Formula, Space group, Method, Remark, Enthalpy of mixing ΔH_mix from the C2/m end members Nb2TaW6 and Nb2TaMo6 [meV/atom]
Nb2TaMo5W, Cm, DFT-HSE06, doubtful: it includes the strain energy of another functional's geometry, -6.161